[HSE06] Cs3SbF6 (space group R3): formation energy per atom = -2.7 eV atom⁻¹
[HSE06] BaSr3O3 (space group Imm2), biaxial ε∥ = -0.5%, (001) plane: calculated band gap = 0.7 eV
[r²SCAN] MnFe4Pt3 (space group Pm), biaxial ε∥ = +1%, (001) plane: volume = 14 Å3/atom
[HSE12s] In3S4 (space group C2/m): calculated band gap = 0.0 eV